Computed values

| Formula | Space group | System | Method | Distance from the Er atom to its nearest neighbour, N (charge +1) [Å] | Displacement of the Er atom from the lattice site (charge +1) [Å] |
|---|---|---|---|---|---|
| ordered Ga₀.₁₂₅Al₀.₈₇₅N | Cm, No. 8 | erbium atom occupying an aluminum lattice site (Er_Al), ordered compound, not a random alloy, Wyckoff site 2a, 4 × N at d_avg = 1.90 Å | r2SCAN | 2.13 | 0.16 |